[r²SCAN+rVV10] atomic Cl adsorbed on α-cristobalite SiO2(101) with 4.9 single silanols per nm², at an adsorbate coverage of 0.61 per square nanometre: shortest Cl-O bond length between adsorbate and surface = 2.43 Å, d_min(H···Cl) for O-H···Cl hydrogen bonds donated by the surface = 2.24 Å